Computed values

Sc4PN3 in Pm-3m was studied in WC (remark: doubtful: it includes the strain energy of another functional's geometry), where its energy relative to the composition-weighted average of ScN and ScP in their Fm-3m forms equals 355.6 meV per atom.